Calculated properties

(10-11) Fe2BaH6 surface in P6/mmm, No. 191, slab thickness = 12.3 Å; HISS; calculated band gap 0.00 eV
Ag2Na4PSb in Amm2, No. 38, Si atom occupying a Sb lattice site (Si_Sb), on 1 of 4 sublattice sites; LDA (remark: doubtful: the moment doesn't fit the electron count, so bands are partly filled on this k-mesh); calculated largest spacing between adjacent energy levels near the Fermi level 0.257 eV; calculated energy separation between the highest filled and lowest empty states 0.000 eV
RbAgC2 in P4/mmm, (110) surface, 18.9 Å film; HISS (remark: doubtful: it includes the strain energy of another functional's geometry); surface energy γ 0.14 J/m2
Ca2Cs2PAs in P4mm, No. 99; GAM (remark: doubtful: it includes the strain energy of another functional's geometry); heat of formation -0.46 eV per atom
Hf3Fe2Si4 in C2/m, No. 12; MACE-MPA-0 (machine-learned potential); wavenumber of the lowest-lying optical phonon at the Brillouin zone centre (negative if imaginary) 76.88 cm^-1
Al6ZnAg3 in P-3m1, No. 164; PET-OMAD-S (machine-learned potential) (remark: doubtful: the cell is unstable against strain in DFT); GH 26.18 GPa; modulus of elasticity (Hill average) 71.98 GPa; C11 131.4 GPa; C12 73.66 GPa; C13 71.90 GPa; C33 167.6 GPa
Rb2LiAlF6 in P-3m1; r2SCAN; lattice constant a 5.861 angstrom; cell length c 4.900 angstrom
(010) CuYCaTe3 surface in P21/m, No. 11, slab thickness = 8.4 Å; BLYP; ionization energy 4.46 eV